Calculated properties

- amorphous indium gallium oxide with an atomic In:Ga ratio of 1:1, Ga atom (bonded to 4 O; 3.43 Å from the defect) at an O vacancy holding two H (charge +2; as one H on metal and a hydroxyl; the missing O was bonded to 3 Ga; nearest metals Ga at 1.9 Å, Ga at 2.0 Å, Ga at 2.4 Å, In at 3.3 Å and Ga at 3.3 Å): r2SCAN (remark: not checked against measurements; a learned potential made the glass; without the cell's charged background, about 0.2 eV higher per unit of positive charge; with the core hole its sign may differ) Ga 1s BE shift (initial state only) vs. mean Ga BE of the defect-free film 0.03 eV, initial-state Ga 1s core-level binding energy shift relative to the same atom in the defect-free structure -0.17 eV
- AlN (10-10) facet with one Al–NH<sub>2</sub> bond per top Al and one N–H bond per top N, reaction N-AlMeCl* + H → N-AlCl* + CH4 (ligand's removal by a hydrogen atom; following N-H* + AlMe2Cl → N-AlMeCl* + CH4; the grafted Al is bonded to one N and one NH2 of the surface), 0.93 nm² surface cell: r2SCAN+rVV10 TS bond length of the new H-C bond 1.54 Å, TS bond length of the scissile Al-C bond 2.26 Å, transition-state ν<sub>imag</sub> (lower bound) 1181 cm-1
- reaction MoH2(Cp)* → MoH(Cp)* + H* on Si-terminated Mo5Si3(110): RPBE//rev-vdW-DF2 (remark: this method puts whole depositions too far uphill) reaction energy with each species adsorbed separately -0.33 eV
- amorphous indium zinc oxide with an atomic In:Zn ratio of 1:2, Zn atom (bonded to 4 O; 3.63 Å from the defect) at an O vacancy (charge +2; the missing O was bonded to 2 In and 2 Zn; nearest metals In at 2.2 Å, Zn at 2.2 Å, In at 2.3 Å, Zn at 2.8 Å and Zn at 3.4 Å): LAK on r2SCAN geometries (remark: such values missed their lab check; a learned potential made the glass) ⁶⁷Zn quadrupolar coupling constant C_Q 15.6 MHz
- α-cristobalite SiO<sub>2</sub>(101) at a single-silanol coverage of 4.9 groups/nm², etch step (*CH2)Si(CH3)3 + HF(g) + NH3(g) → *CH3 + NH3(g) + SiF(CH3)3(g) (HF breaking the last Si-C back bond, with NH3 as the proton's relay), 1.63 nm² supercell: r2SCAN+rVV10 (remark: the saddle covers only part of the step) Si-F distance at the transition state (a bond that the reaction forms) 1.90 Å, N-H distance at the transition state (a bond that the reaction forms) 1.02 Å, C-H distance at the transition state (a bond that the reaction forms) 1.42 Å, scissile F–H bond length in the transition structure 2.79 Å, scissile N–H bond length in the transition structure 1.36 Å, scissile Si–C bond length in the transition structure 2.16 Å
- gaseous CrCp(NH2)⁺, cation of: amido(cyclopentadienyl)chromium: ωB97M-V//ωB97X-D3(BJ) ground state multiplicity M 4
- sapphire (aluminum oxide), substitutional hafnium impurity at the aluminum site neighboring a substitutional magnesium impurity at the aluminum site, lowest-energy configuration for each charge state: HSE06 (remark: its two charges lie on unlike sites or axes; not checked against measurements) transition level ε(0/-1) measured from the VBM 7.23 eV, d(E<sub>T</sub> − E<sub>V</sub>)/dp, 0/-1 level 13 meV/GPa, pressure derivative of the (0/-1) level depth below the conduction-band minimum 39 meV/GPa
- monoclinic zirconium dioxide, substitutional carbon impurity at the oxygen site neighboring a substitutional germanium impurity at the zirconium site, charge +1, spin 1/2, on the O site with 4 Zr at a mean 2.21 Å, about C1 symmetry, nucleus: O with 3 Zr at 2.01 to 2.16 Å, 3.11 Å from the atom with the most spin: HSE06 (remark: this charge is never the stable one) oxygen-17 hyperfine interaction tensor eigenvalue closest to zero -1.37 MHz, ¹⁷O HFC principal value A<sub>ii</sub> (second largest in magnitude) -1.47 MHz, principal component of A(¹⁷O) with the largest absolute value -8.16 MHz, core-polarization contribution to the ¹⁷O isotropic hyperfine coupling constant 1.65 MHz
- RuO<sub>2</sub> adsorbed on the Al/Ru-terminated RuAl(110) surface: optB88-vdW//rev-vdW-DF2 (remark: the same calculation in rev-vdW-DF2 missed its lab check) adsorbate binding energy (negative = attractive) -5.32 eV, formation energy w.r.t. Ru(s) + H<sub>2</sub>O(g) + H<sub>2</sub>(g) 0.45 eV
- reaction Si2Cl6* → 2 SiCl3* on Si-terminated C54-TiSi2(111) precovered with 5.1 I per nm², 1.36 nm² surface supercell: harmonic transition-state theory on RPBE//rev-vdW-DF2 (remark: the surface itself rearranges; the barrier may be too low, as DFT didn't follow the whole path; may be too fast, as any rise to the separated fragments isn't counted) log10 of the reactive sticking probability at 300 °C, assuming no blocking by the layer -38.3
- hydroxylated anatase TiO<sub>2</sub>(001) surface (4.7 terminal OH/nm²), surface O atom (bonded to Ti; accepting an H bond from N, accepting 2 H bonds from O; 0.2 Å below the adsorbate-free surface's top heavy atom) beside reacted trimethyl(pyrrolidino)silane (turned into C7H18NSi (with H from the slab, with no bond to the surface)), adsorption density 0.78 nm⁻²: HSE06 ΔSCF on r2SCAN+rVV10 geometries (remark: its lab check passed, but had no case like this; the real surface's full reconstruction is left out; other products may be lower) BE(O 1s) relative to E<sub>vac</sub> of the surface prior to adsorption (single-line experimental calibration) 535.30 eV, ΔBE(O 1s) vs. the substrate peak -0.45 eV
- amorphous 3:2:1 indium-gallium-zinc oxide, O atom (bonded to 2 In and 1 Ga; 2.74 Å from the defect) at an O vacancy holding one H (charge -1; as H on metal; the missing O was bonded to 1 In, 1 Ga and 2 Zn; nearest metals Ga at 1.8 Å, Zn at 1.8 Å, In at 2.4 Å, Zn at 2.4 Å and Ga at 2.6 Å): r2SCAN (remark: such values missed their lab check; a learned potential made the glass; it may ionize in a larger cell; metals trap two of the electrons, and in HSE06 such forms are almost never as stable as charge +1) ¹⁷O QCC (C_Q) 4.42 MHz, EFG tensor asymmetry 0.67
- 4H-silicon carbide [P6<sub>3</sub>mc], substitutional boron impurity at the silicon site neighboring a fluorine interstitial, 4H polytype, charge -1, spin 1/2, on the quasi-cubic site of Si, about C1 symmetry, nucleus: C with 4 Si at 1.88 to 1.91 Å, 3.31 Å from the atom with the most spin: DD-PBE0 on HSE06 geometries (remark: this charge is never the stable one) A<sub>iso</sub>(¹³C) 23.9 MHz, b(¹³C) (where A∥ = a + 2b) 2.68 MHz, Voronoi spin population of the atom 0.026 electrons
- SiCl<sub>4</sub> on the Si-terminated (110) surface of Mo<sub>3</sub>Si precovered with 11.8 N/nm², 1.35 nm² surface supercell: rev-vdW-DF2 (remark: this method missed its lab check on clean surfaces; the surface itself rearranges; the layer rearranges into a lower form than its reference; may include a further rebuilding of the surface) adsorbate binding energy (negative = attractive) -0.50 eV, shift in adsorption energy vs. the clean surface (positive if weaker) -0.07 eV
- homogeneous gas-phase ligand metathesis MoF<sub>5</sub> + SiH<sub>3</sub>N(CH<sub>3</sub>)<sub>2</sub> → Mo(N(CH<sub>3</sub>)<sub>2</sub>)F<sub>4</sub> + SiH<sub>3</sub>F: ωB97X-D3(BJ) length of the first reactant's molybdenum–fluorine bond undergoing reaction 1.81 Å, first-reactant Mayer bond order for the Mo–F bond that undergoes reaction 0.96, Mo Hirshfeld charge (first reactant) 1.08 e, Si–N interatomic distance for the bond undergoing reaction in the second reactant 1.72 Å, Mayer bond order in reactant 2 of the Si–N bond involved in the reaction 1.11, charge on the silicon centre in the second reactant by Hirshfeld partitioning 0.34 e
- a bilayer of GaSe-type GaInS2 (S-In-Ga-S from the bottom) on PtSe2 midway between AbC AccA and AbC BaaB stacking, sites lettered from the bottom, anions in capitals, strained to a common lattice: rev-vdW-DF2 (remark: not checked against measurements) dipole potential step (upper vacuum relative to lower vacuum) 359.4 mV
- rearranged form of amorphous Si3N4 with F and NH, one impact of a neutral 50 eV Ar atom, incident at 75° from the normal, on a line that passes 1.95 Å from F 0.4 Å below the top and 1.99 Å from H 0.7 Å above the top, slab at 0 K, depths below the host's highest atom, negative above it: r2SCAN molecular dynamics (remark: one trajectory, not a mean; a learned potential made the glass) projectile depth at 25.9 fs -2.24 Å, projectile depth at 30.1 fs -2.08 Å, projectile depth at 55.5 fs -1.27 Å, projectile depth at 76.8 fs -0.79 Å, projectile depth at 100.2 fs -1.07 Å, projectile depth at 127.9 fs -1.63 Å
- gaseous In(acac), name: (acetylacetonato)indium: G0W0@ωB97X-D3(BJ)//ωB97X-D3(BJ) (remark: not checked against measurements) binding energy of the occupied level numbered 20 from the HOMO, degenerate sets counted once 31.2 eV
- cubic niobium [Im-3m], cadmium on a lattice site: r2SCAN Bader charge on Cd -0.80 e, μ(Cd) 0 μ_B, d<sub>min</sub>(Cd-Nb) 2.95 Å
- CCHCH<sub>2</sub>CHCCHC adsorbed on the Pt (111) facet: RPBE//rev-vdW-DF2 (remark: the same calculation in rev-vdW-DF2 missed its lab check) energy of formation from CH<sub>4</sub>(g) and H<sub>2</sub>(g) 9.65 eV
- Zr(CH<sub>3</sub>)<sub>2</sub>* → Zr(CH<sub>2</sub>)(CH<sub>3</sub>)* + H* on Si-terminated ZrSi<sub>2</sub>(021) (c < a < b): optB88-vdW//rev-vdW-DF2 (remark: this method puts whole depositions too far uphill) reaction energy with each species adsorbed separately -0.65 eV
- decomposition of surface-bound HCOOH to surface-bound COOH and H on Mo(321) with 9.0 coadsorbed CO per nm², 1.11 nm² surface supercell: harmonic transition-state theory on RPBE//rev-vdW-DF2 (remark: the layer rearranges into a higher form than its reference, and a lower one may exist; the layer has a lower arrangement that the search missed; the search may have missed a lower arrangement of the layer) log10 of the backward rate constant in site⁻¹ s⁻¹ at 300 °C and unit coverages 7.0
- zinc blende polymorph of GaN with an anion-site P fraction of 4.17%, supercell of Ga<sub>48</sub>P<sub>2</sub>N<sub>46</sub>, σ<sub>ij</sub> = 0 for all components: LDA (remark: not checked against measurements) energy above the wurtzite phase 10.6 meV per formula unit
- HCOO(ad) on an Ir(211) slab preloaded with 1.6 C5H4Et groups per nm², 1.82 nm² surface supercell: rev-vdW-DF2 (remark: this method missed its lab check on clean surfaces) energy of formation from H<sub>2</sub>O(g), CH<sub>4</sub>(g) and H<sub>2</sub>(g) 0.44 eV
- fluorinated rutile SnO2(110), with 9.3 F per nm², ligand transfer F* + Hhfac → hfac* + HF, which hands hfac to a top Sn atom (originally bonded to 5 O and 1 F), 1.29 nm² cell: r2SCAN+rVV10 (remark: sensitive to the slab's thickness) ΔE<sub>ZPE</sub> for the barrier measured from the adsorbed state -0.07 eV, zero-point vibrational energy correction to the TS energy, with separated reactants as the zero of energy -0.05 eV, ΔZPE_ads (before reaction) 0.01 eV
- Ta on the Al site at the coincidence interface between RuAl(110) and Ti-terminated TiN(111), 1.64 nm² of interface per solute atom, surface cell ratio 13:21, relative rotation 11.3°, residual TiN strain 1.7% / -1.2%: r2SCAN (remark: not checked against measurements; an idealized interface, with no sites tried inside the TiN; the conductor would break within itself first) substitutional-solute segregation energy to the RuAl fracture surface from bulk RuAl (negative for favorable segregation) -0.10 eV
- BaF2(111), reaction Ba* + 2 F* + C2H6(g) → Ba vacancy + BaF(C2H5)(g) + HF(g) at a top Ba atom (originally bonded to 7 F), 1.48 nm² cell: HSE06-D3(BJ)//r2SCAN+rVV10 (remark: r2SCAN+rVV10 missed its lab check on which materials etch) energy of the overall reaction per atom removed 8.71 eV
- amorphous indium gallium oxide with an atomic In:Ga ratio of 1:5, O atom (neighbours Ga at 1.88 Å (which has 5 O), Ga at 1.91 Å (5 O), In at 2.14 Å (4 O)), defect-free, melt-quenched sample 7, broadened by 1 eV, energy scale aligned to the experimental peak of ZnO: LAK with a full core hole on r2SCAN geometries (remark: such values missed their lab check; a learned potential made the glass) oxygen K-edge XAS onset (0.25 Mb cross-section threshold) 532.39 eV, centroid energy of the O K-edge absorption spectrum between 528 and 548 eV 538.65 eV, photon energy of the 1st of 3 absorption maxima at the oxygen K edge 535.2 eV, O K-edge NEXAFS peak energy (2nd peak out of 3) 541.2 eV, E<sub>peak</sub> (O K-edge absorption, peak 3 of 3) 545.6 eV
- ordered Hf<sub>0.5</sub>Zr<sub>0.5</sub>O<sub>2</sub> [Pc], substitutional nitrogen impurity at the oxygen site neighboring a substitutional yttrium impurity at the zirconium site, ferroelectric orthorhombic phase with alternating (001) planes of Hf and Zr, q = +3, S = 1/2, at the O site neighboring 1 Hf and 2 Zr at 2.11 Å on average, near-C1 symmetry: PBEsol on HSE06 geometries sum of Hf atomic spin populations 0.02 electrons, sum of N atomic spin populations 0.48 electrons, sum of O atomic spin populations 0.46 electrons, sum of Y atomic spin populations 0.02 electrons, sum of Zr atomic spin populations 0.01 electrons
- gaseous PCl4, name: phosphorus tetrachloride: binary-encounter-Bethe (BEB) theory on G0W0 levels//ωB97X-D3(BJ) (remark: this method missed its lab check) peak electron-impact TICS 16.8 Å²
- SiClF<sub>3</sub>(ads) → SiClF<sub>2</sub>(ads) + F(ads) on Ti<sub>5</sub>Si<sub>3</sub>(0001) with mixed Si/Ti termination: r2SCAN+rVV10//rev-vdW-DF2 (remark: not checked against measurements; run without spin, with rev-vdW-DF2's change with spin added; the program warned about an electronic state) reaction energy with each species adsorbed separately -1.42 eV
- rock-salt magnesium oxide, substitutional arsenic impurity at the magnesium site, charge state q = 0, spin S = 1/2, defect density 1×10²⁰ cm⁻³: HSE06 (partly with r2SCAN force constants) + T-matrix and Boltzmann transport (remark: the same calculation in r2SCAN missed its lab check; leaves out scattering by the defect's spin or reorientation) κ<sub>L</sub> reduction at 300 K 32 %, Δ(1/κ) at 300 K 8.4 m K/kW